Computed values

Calculations on the reaction Ir(EtCp)(chd)* + O* → Ir(chd)* + cyclo[C(CH2CH3)(O)CHCHCHCH]* on Ir(111) precovered with 5.0 O per nm² (1.61 nm² cell, chd: 1,3-cyclohexadiene) with harmonic transition-state theory on optB88-vdW//rev-vdW-DF2 (remark: the same calculation in rev-vdW-DF2 missed its lab check on clean surfaces' barriers; an adsorbed state may be short-lived; the path may rise further; only an estimate, as no saddle converged; may be too fast, as any rise to the separated fragments isn't counted) yield a base-10 logarithm of the per-site forward rate constant in s⁻¹ at 200 °C and unit coverages of -0.5, a base-10 logarithm of the per-site forward rate constant in s⁻¹ at 300 °C and unit coverages of 1.6 and a base-10 logarithm of the per-site forward rate constant in s⁻¹ at 400 °C and unit coverages of 3.1.
Calculations on gaseous IMe (name: 1,3-dimethylimidazol-2-ylidene) with binary-encounter-Bethe (BEB) theory on G0W0 levels//ωB97X-D3(BJ) (remark: not checked against measurements) yield a total electron-impact ionization cross section Q_ion(10 eV) of 0.505 Å², a total electron-impact ionization cross section Q_ion(12 eV) of 1.42 Å², a total electron-impact ionization cross section Q_ion(15 eV) of 2.89 Å², a total electron-impact ionization cross section Q_ion(20 eV) of 6.33 Å², a total electron-impact ionization cross section Q_ion(30 eV) of 11.6 Å² and a total electron-impact ionization cross section Q_ion(50 eV) of 16.0 Å².